Simulation summary

Pca2₁ Hf₀.₅Zr₀.₅O₂ with 6.25% Y on cation sites, compensated by vacancies on 1.56% of O sites, (111) layer under equibiaxial strain of 0%, one Hf₁₅Zr₁₅Y₂O₆₃ special quasi-random cell, domain-wall-free switching with interchange of spacer and polar sublayers by r2SCAN+rVV10 (remark: this method missed its lab check; real films switch at far lower fields) => intrinsic Ec from the steepest slope of the path (forward) 10.6 MV/cm, intrinsic Ec from the steepest slope of the path (backward) 8.7 MV/cm
AsH₃ on unpassivated NiAl(110), adsorbed without dissociation, 1.08/nm² by vdW-DF2 (remark: at best metastable, as a reacted form is lower in r2SCAN+rVV10) => shortest As_ads–Ni_surf bond distance 2.51 Å